{"compound": "amorphous Al2O3 with 7.2 OH per nm²", "system": "reaction O-H* + Mo(NtBu)2(NMe2)2 → O-Mo(NtBu)2(NMe2)* + HNMe2 (Mo(NtBu)2(NMe2)2 = bis(tert-butylimido)bis(dimethylamido)molybdenum) at a full inhibitor layer of acetylacetone (enol) (bound by Hacac + OH* → C5H7O2* + H2O; 3.6 per nm²), less one molecule per cell,, 1.11 nm² cell, gas at 10 Pa", "method": "transition-state theory on rev-vdW-DF2//r²SCAN+rVV10", "remark": "not checked against measurements; a lower path may exist; crowded by its periodic images; one patch of a glass that a learned potential made; the slab has a lower form; with estimated vibrations", "Arrhenius activation energy of the reaction from the adsorbed state at 250 °C [eV]": 2.02, "log10(k/s⁻¹) from the adsorbed state at 250 °C": -11.0}
{"compound": "amorphous SiO2 with 4.1 OH per 100 Å² of surface", "system": "reaction [C2H2N3]* + MoCl5 → Cl* + [C2H2N3]MoCl4 at a full inhibitor layer of 1,2,4-triazole (bound by triazole + OH* → C2H2N3* + H2O; 3.4 per nm²), 1.45 nm² supercell, gas pressure 10 Pa", "method": "transition-state theory on optB88-vdW//r²SCAN+rVV10", "remark": "not checked against measurements; one patch of a glass that a learned potential made; the slab has a lower form; with estimated vibrations", "Arrhenius activation energy of the reaction from the adsorbed state at 400 °C [eV]": 1.25, "log10(k/s⁻¹) from the adsorbed state at 400 °C": 3.8, "log10 of the backward rate constant (s⁻¹) at 400 °C": 10.4, "log10 of the desorption rate constant of the gaseous product in s⁻¹ at 400 °C": 12.1, "log10 of the reaction probability per surface collision at 400 °C": -3.6}
{"compound": "a-Si3N4 with 4.3 NH2/nm² and 4.3 NH/nm²", "system": "reaction N-H* + MoO2Cl2 → N-MoO2Cl* + HCl at a full inhibitor layer of phenol (bound by phenol → C6H5O* + H*; 1.7 per nm²), less one molecule per cell,, 1.16 nm² supercell, gas pressure 10 Pa", "method": "transition-state theory on r²SCAN+rVV10", "remark": "not checked against measurements; its edge-sharing tetrahedra may be unusually reactive; one patch of a glass that a learned potential made; the slab has a lower form; with estimated vibrations", "Arrhenius activation energy of the reaction from the adsorbed state at 400 °C [eV]": 0.98, "log10(ν / s⁻¹) of the reaction out of the adsorbed state at 400 °C": 13.2, "log10(k/s⁻¹) from the adsorbed state at 400 °C": 5.9, "log10 of the reaction probability per surface collision at 400 °C": -2.3}
{"compound": "bare Ru(0001) slab", "system": "reaction HfCp(NMe2)3 → C11H22HfN3* + H* (by C-H scission; HfCp(NMe2)3 = (cyclopentadienyl)tris(dimethylamido)hafnium) at a full inhibitor layer of trichloro(propyl)silane (bound by Si(nPr)Cl3 → SiC3H7Cl* + 2 Cl*; 1.3 per nm²), less one molecule per cell,, 1.57 nm² supercell, gas pressure 10 Pa", "method": "transition-state theory on r²SCAN+rVV10", "remark": "not checked against measurements; the inhibitors move aside, over an unknown barrier; with estimated vibrations", "Arrhenius activation energy of the reaction from the adsorbed state at 250 °C [eV]": 0.40, "log10(ν / s⁻¹) of the reaction out of the adsorbed state at 250 °C": 13.1, "log10(k/s⁻¹) from the adsorbed state at 250 °C": 9.3, "log10 of the backward rate constant (s⁻¹) at 250 °C": 3.9, "log10 of the reaction probability per surface collision at 250 °C": 0.0}
{"compound": "bare W(110) slab", "system": "reaction Mo(CO)6 → Mo(CO)5* + CO* at a full inhibitor layer of benzaldehyde (bound by benzaldehyde → C7H5O* + ½ H2; 2.0 per nm²), 1.48 nm² supercell, gas pressure 10 Pa", "method": "transition-state theory on optB88-vdW//r²SCAN+rVV10", "remark": "not checked against measurements; from a constrained structure, not a true saddle; with estimated vibrations", "Arrhenius activation energy of the reaction from the adsorbed state at 250 °C [eV]": 0.69, "log10(k/s⁻¹) from the adsorbed state at 250 °C": 6.5, "log10 of the backward rate constant (s⁻¹) at 250 °C": -2.6, "log10 of the reaction probability per surface collision at 250 °C": -8.0}